With PBE, we obtain for cubic Ti2CoCu3Al2 [Pn-3m] a volumetric mass density of 6.18 g/cm3, a cohesive energy of the solid of 4.49 eV/atom and a Fermi-level density of states of 0.46 per eV per atom.

With r²SCAN, we obtain for ScMnB4 [Cmmm] a volumetric mass density of 4.51 g/cm3, a cohesive energy of the solid of 6.04 eV/atom and a Fermi-level density of states of 0.25 per eV per atom.

With r²SCAN, we obtain for LuNi4Al8 [I4/mmm] a volumetric mass density of 5.73 g/cm3, a cohesive energy of the solid of 4.59 eV/atom and a Fermi-level density of states of 0.32 per eV per atom.

With rev-vdW-DF2, we obtain for rhombohedral thallous hydroxide (TlOH) [R3m] a volumetric mass density of 6.56 g/cm3. Experiment gives TlOH (phase not stated) a density of 7.44 g/cm³ (298 K).

Calculations on Hf2GeO6 [P-1] with PBE yield a volumetric mass density of 8.54 g/cm3, an E_compound − E_competing phases of 30 meV/atom and a cohesive energy of the solid of 6.74 eV/atom.

With r²SCAN, we obtain for orthorhombic Li7N2F [Cmmm] a volumetric mass density of 1.54 g/cm3 and a cohesive energy of the solid of 2.98 eV/atom.

With PBEsol, we obtain for Hg2O [P21/c] a volumetric mass density of 12.00 g/cm3.

Calculations on Cs2OsO5 [P63/mmc] (no spin) with PBE yield a volumetric mass density of 4.75 g/cm3 and a cohesive energy of the solid of 4.59 eV/atom.

Calculations on RbNiCrF6 [Imma] with r2SCAN+U+rVV10 yield a volumetric mass density of 3.92 g/cm3 and an E_compound − E_competing phases of -1 meV/atom.

Calculations on orthorhombic aluminium arsenate (AlAsO4) [C222_1] with r²SCAN yield a volumetric mass density of 3.03 g/cm3 and an E_compound − E_competing phases of 12 meV/atom. Experimentally, AlAsO4 (alarsite, P3121) has a density of 3.32 g/cm³.

With PBE, we obtain for orthorhombic barium zinc fluoride (BaZnF4) [Cmc2_1] a volumetric mass density of 4.92 g/cm3, an E_compound − E_competing phases of -7 meV/atom and a cohesive energy of the solid of 4.37 eV/atom.

Calculations on orthorhombic MnFeB2 [Pmc2_1] with r²SCAN yield a volumetric mass density of 6.61 g/cm3, an E_compound − E_competing phases of 18 meV/atom, a cohesive energy of the solid of 5.44 eV/atom and a Fermi-level density of states of 0.47 per eV per atom.

Calculations on orthorhombic LiOsB [Fdd2] (ISPIN = 1) with r²SCAN yield a volumetric mass density of 9.56 g/cm3, a cohesive energy of the solid of 5.49 eV/atom and a Fermi-level density of states of 0.19 per eV per atom.

Calculations on orthorhombic PbSnSe2 [Pmc2_1] with r2SCAN+rVV10 yield a volumetric mass density of 7.21 g/cm3, an E_compound − E_competing phases of 11 meV/atom and a cohesive energy of the solid of 3.56 eV/atom.

With r²SCAN, we obtain for monoclinic K5Sb4 [C2/m] a volumetric mass density of 3.16 g/cm3, an E_compound − E_competing phases of -9 meV/atom, a cohesive energy of the solid of 2.19 eV/atom and a Fermi-level density of states of 0.20 per eV per atom.

With PBE, we obtain for tetragonal silver metaphosphate (AgPO3) [I4_1] a volumetric mass density of 2.20 g/cm3 and a cohesive energy of the solid of 4.57 eV/atom.

With r²SCAN, we obtain for hexagonal LaPdSi [P6_3/mmc] a volumetric mass density of 6.71 g/cm3, an E_compound − E_competing phases of 23 meV/atom, a cohesive energy of the solid of 5.20 eV/atom and a Fermi-level density of states of 0.76 per eV per atom.

With r²SCAN, we obtain for CuHfNS [R-3m] a volumetric mass density of 8.54 g/cm3, an E_compound − E_competing phases of 58 meV/atom and a cohesive energy of the solid of 5.77 eV/atom.

With r²SCAN, we obtain for K2RuNbO6 [Fm-3m] a volumetric mass density of 5.01 g/cm3 and a cohesive energy of the solid of 5.24 eV/atom.

Calculations on orthorhombic VCoB [Pnma] with PBE yield a volumetric mass density of 7.03 g/cm3, an E_compound − E_competing phases of 19 meV/atom, a cohesive energy of the solid of 6.10 eV/atom and a Fermi-level density of states of 0.97 per eV per atom.

With r²SCAN, we obtain for Os2SiB2 [I4/mmm] a volumetric mass density of 13.52 g/cm3, a cohesive energy of the solid of 7.02 eV/atom and a Fermi-level density of states of 0.108 per eV per atom.

With PBE, we obtain for tetragonal Pd7Pb [P4/mmm] a volumetric mass density of 12.13 g/cm3, a cohesive energy of the solid of 3.74 eV/atom and a Fermi-level density of states of 1.14 per eV per atom.

With r2SCAN+U, we obtain for TlFeF3 [Cmmm] a volumetric mass density of 7.21 g/cm3 and an E_compound − E_competing phases of -18 meV/atom.

With r²SCAN, we obtain for Ti2CoGa [F-43m] a volumetric mass density of 6.59 g/cm3, an E_compound − E_competing phases of 206 meV/atom, a cohesive energy of the solid of 4.51 eV/atom and a Fermi-level density of states of 0.58 per eV per atom.

Calculations on cubic ordered Hf0.5Zr0.5Fe2 [F-43m] with PBE yield a volumetric mass density of 9.52 g/cm3, an E_compound − E_competing phases of 1 meV/atom, a cohesive energy of the solid of 5.70 eV/atom and a Fermi-level density of states of 0.72 per eV per atom.

With r²SCAN, we obtain for tetragonal Ti5Ni3 [I4/mcm] a volumetric mass density of 6.02 g/cm3, an E_compound − E_competing phases of 50 meV/atom, a cohesive energy of the solid of 4.93 eV/atom and a Fermi-level density of states of 1.27 per eV per atom.

With PBE, we obtain for monoclinic Sc2Zr5O13 [Cm] a volumetric mass density of 4.36 g/cm3 and a cohesive energy of the solid of 7.39 eV/atom. Experiment gives Sc2Zr5O13 (R-3) a density of 5420 kg/m³, or 5.42 g/cm³.

Calculations on orthorhombic ReMn2 [Cmcm] with PBE yield a volumetric mass density of 13.42 g/cm3, a cohesive energy of the solid of 5.14 eV/atom and a Fermi-level density of states of 1.28 per eV per atom.

Calculations on cubic GdRh6InB2 [Fm-3m] with r²SCAN yield a volumetric mass density of 10.57 g/cm3, a cohesive energy of the solid of 5.74 eV/atom and a Fermi-level density of states of 0.60 per eV per atom.

With r²SCAN, we obtain for orthorhombic Th2AsON [Cmmm] a volumetric mass density of 9.58 g/cm3, an E_compound − E_competing phases of 25 meV/atom and a cohesive energy of the solid of 6.99 eV/atom.

Calculations on orthorhombic CsK2Fe3F12 [Pmma] with r2SCAN+U yield a volumetric mass density of 3.58 g/cm3 and an E_compound − E_competing phases of 28 meV/atom.

With r²SCAN, we obtain for KAuI2 [I4/mcm] a volumetric mass density of 5.05 g/cm3 and a cohesive energy of the solid of 2.57 eV/atom.